First-principles data

Calculations on an O atom (bonded to 1 In, 1 Ga and 1 Zn at 1.80 to 2.22 Å) in InGaZnO$_4$ (amorphous, quench rate = 270 K/ps) (defect-free, quenched sample 8) with LAK on r2SCAN geometries (remark: such values missed their lab check; a learned potential made the glass) yield a ¹⁷O quadrupolar coupling constant C_Q of 4.98 MHz.